Calculated properties

Within DFT-HSE06, HoFe3BC in P63/mmc (remark: doubtful: it includes the strain energy of another functional's geometry) is found to have an energy of mixing ΔE$_{mix}$ (reference states: HoFe$_{3}$B$_{2}$ and HoFe$_{3}$C$_{2}$, both in space group P6/mmm) of -7.373 meV/atom.